Simulation summary

[transition-state theory with Eckart tunneling on ωB97M-V//ωB97X-D3(BJ)] gas-phase addition Ta((CH3)3CN)(N(CH3)2)3 + H2 → TaH((CH3)3CNH)(N(CH3)2)3 (remark: not checked against measurements; may be far slower at low pressure): log10 of the per-collision reaction probability at 100 °C in the high-pressure limit = -18.7, log10 of the per-collision reaction probability at 200 °C in the high-pressure limit = -15.5, log10 of the per-collision reaction probability at 300 °C in the high-pressure limit = -13.4, log10 of the per-collision reaction probability at 400 °C in the high-pressure limit = -11.9